{"formula": "2H-WS2", "sg": "P6_3/mmc, No. 194", "case": "-0.75% biaxial strain parallel to (0001)", "xc": "PBEsol on HSE06 bands + spin-orbit coupling", "orientation-averaged electron mobility at 300 K [cm²/Vs]": 249.7, "mean μ_e in the strained plane at 300 K [cm²/Vs]": 247.1, "300 K electron mobility, perpendicular to the plane of strain [cm²/Vs]": 254.9, "μ_p at 300 K (isotropic average) [cm²/Vs]": 742.7, "⟨μ_h⟩ in the strained plane (300 K) [cm²/Vs]": 836.4, "hole mobility μ_⊥ at 300 K (perpendicular to the strain plane) [cm²/Vs]": 555.4}
{"formula": "AuBa2As", "sg": "R-3m, No. 166", "xc": "PBEsol on HSE06 bands + spin-orbit coupling", "orientation-averaged electron mobility at 300 K [cm²/Vs]": 140.2, "300 K electron mobility parallel to the basal plane [cm²/Vs]": 128.5, "electron mobility parallel to c at 300 K [cm²/Vs]": 163.5}
{"formula": "AlGa2InP4", "sg": "P-42m, No. 111", "case": "-0.5% biaxial strain parallel to (001)", "xc": "PBEsol on HSE06 bands + spin-orbit coupling", "orientation-averaged electron mobility at 300 K [cm²/Vs]": 218.7, "mean μ_e in the strained plane at 300 K [cm²/Vs]": 190.8, "300 K electron mobility, perpendicular to the plane of strain [cm²/Vs]": 274.5, "μ_p at 300 K (isotropic average) [cm²/Vs]": 135.1, "⟨μ_h⟩ in the strained plane (300 K) [cm²/Vs]": 135.0, "hole mobility μ_⊥ at 300 K (perpendicular to the strain plane) [cm²/Vs]": 135.4}
{"formula": "InAuHf", "sg": "F-43m, No. 216", "xc": "PBEsol on HSE06 bands + spin-orbit coupling", "orientation-averaged electron mobility at 300 K [cm²/Vs]": 428.4}
{"formula": "NaBC", "sg": "P63/mmc", "xc": "PBEsol on HSE06 bands + spin-orbit coupling", "orientation-averaged electron mobility at 300 K [cm²/Vs]": 242.3, "300 K electron mobility parallel to the basal plane [cm²/Vs]": 170.8, "electron mobility parallel to c at 300 K [cm²/Vs]": 385.1, "μ_p at 300 K (isotropic average) [cm²/Vs]": 77.00, "300 K ab-plane hole mobility μ_h [cm²/Vs]": 108.6, "μ_h along c at 300 K [cm²/Vs]": 13.86}
{"formula": "wurtzite MgTe", "sg": "P63mc", "xc": "PBEsol on HSE06 bands + spin-orbit coupling", "orientation-averaged electron mobility at 300 K [cm²/Vs]": 418.4, "300 K electron mobility parallel to the basal plane [cm²/Vs]": 417.4, "electron mobility parallel to c at 300 K [cm²/Vs]": 420.4, "μ_p at 300 K (isotropic average) [cm²/Vs]": 28.00, "300 K ab-plane hole mobility μ_h [cm²/Vs]": 26.58, "μ_h along c at 300 K [cm²/Vs]": 30.84}
{"formula": "NaCsAsH", "sg": "P3m1, No. 156", "xc": "PBEsol on HSE06 bands + spin-orbit coupling", "orientation-averaged electron mobility at 300 K [cm²/Vs]": 89.12, "300 K electron mobility parallel to the basal plane [cm²/Vs]": 106.1, "electron mobility parallel to c at 300 K [cm²/Vs]": 55.22}
{"formula": "GaInSSe", "sg": "P3m1, No. 156", "case": "+0.75% biaxial strain parallel to (0001)", "xc": "PBEsol on HSE06 bands + spin-orbit coupling", "orientation-averaged electron mobility at 300 K [cm²/Vs]": 546.5, "mean μ_e in the strained plane at 300 K [cm²/Vs]": 499.3, "300 K electron mobility, perpendicular to the plane of strain [cm²/Vs]": 640.8, "μ_p at 300 K (isotropic average) [cm²/Vs]": 79.48, "⟨μ_h⟩ in the strained plane (300 K) [cm²/Vs]": 27.75, "hole mobility μ_⊥ at 300 K (perpendicular to the strain plane) [cm²/Vs]": 182.9}
{"formula": "ordered Si0.5Ge0.5", "sg": "Imm2, No. 44", "case": "1.5 GPa", "xc": "PBEsol on HSE06 bands + spin-orbit coupling", "remark": "doubtful", "orientation-averaged electron mobility at 300 K [cm²/Vs]": 4730, "μ_p at 300 K (isotropic average) [cm²/Vs]": 1780}
{"formula": "ZnSiN2", "sg": "R3m, No. 160", "case": "+6.75% shear, axes [1-100] and [0001]", "xc": "PBEsol on HSE06 bands + spin-orbit coupling", "orientation-averaged electron mobility at 300 K [cm²/Vs]": 721.5, "μ_p at 300 K (isotropic average) [cm²/Vs]": 46.81}
{"formula": "AlGaSc2N4", "sg": "P2/m, No. 10", "case": "+2% uniaxial strain parallel to [100]", "xc": "PBEsol on HSE06 bands + spin-orbit coupling", "orientation-averaged electron mobility at 300 K [cm²/Vs]": 268.4, "electron mobility μ_e in the loading direction at T = 300 K [cm²/Vs]": 287.1, "mean transverse electron mobility (⊥ to the loading axis, 300 K) [cm²/Vs]": 259.1, "μ_p at 300 K (isotropic average) [cm²/Vs]": 129.6, "300 K mobility of holes in the loading direction [cm²/Vs]": 265.7, "average hole mobility perpendicular to the stress at 300 K [cm²/Vs]": 61.59}
{"formula": "alpha-AgGaO2", "sg": "R-3m", "case": "-2% biaxial strain in the (0001) plane", "xc": "PBEsol on HSE06 bands + spin-orbit coupling", "orientation-averaged electron mobility at 300 K [cm²/Vs]": 228.6, "mean μ_e in the strained plane at 300 K [cm²/Vs]": 166.1, "300 K electron mobility, perpendicular to the plane of strain [cm²/Vs]": 353.5, "μ_p at 300 K (isotropic average) [cm²/Vs]": 37.67, "⟨μ_h⟩ in the strained plane (300 K) [cm²/Vs]": 37.45, "hole mobility μ_⊥ at 300 K (perpendicular to the strain plane) [cm²/Vs]": 38.09}